First-principles data

According to r2SCAN, ZnCa5O6 [No. 12] has an energy of formation of -2.91 eV/atom.
According to derived from AMSET without the carriers' screening of phonons (r2SCAN's bands fitted to HSE06's, with spin-orbit coupling), and from the phonons' Boltzmann equation (r2SCAN+rVV10), AgBaP [No. 194] has a peak figure of merit with electrons at 600 K for the lattice scaled from 300 K of 0.357.
According to r2SCAN+rVV10, bismuth titanium niobate [No. 4] has an energy of formation of -2.25 eV/atom.
At the r2SCAN level, the WTi4C5 (310) surface [No. 87] shows a work function of 3.93 eV.
According to r2SCAN, Ni3GeS4 [No. 5] has a shear modulus of 37 GPa and a Young's modulus of 97 GPa.
At the r2SCAN+rVV10 level, Tl3AsS3 [Cm] shows an energy of formation of -0.06 eV/atom.
According to r2SCAN, V5Se4 [No. 12] has a largest atomic moment of 2.17 μB, a magnetisation of 0.00 T and a size of the spin polarisation at Fermi level of 0.00 %.
At the r2SCAN level, yttrium orthoaluminate perovskite shows a lattice thermal conductivity in its best direction at 600 K by the Boltzmann equation in r2SCAN of 6.08 W/(m K).
According to r2SCAN, the (100) surface of BaMg10Ag2 [Fmmm] has a surface energy of 0.75 J/m2.
In experiments on LiOH (P4/nmm), the formation enthalpy is -484.9 kJ/mol (tetragonal, 298 K). According to HSE06+D3, LiOH [P4/nmm] has an energy of formation of -1.66 eV/atom.
At the DD-r2SCANH with spin-orbit coupling level, CdAsP [No. 33] shows an excess of the least direct gap over the band gap by DD-r2SCANH of 0.13 eV.
According to r2SCAN+rVV10, ordered MgTe0.75Se0.25 [No. 115] has a static permittivity of 7.2.